Calculated properties

Formula, Symmetry, Theory, V/N [Å^3/atom]
holmium yttrium beryllium silicide Ho3YBe4Si4, "P-3m1, trigonal", r2SCAN meta-GGA, 17.2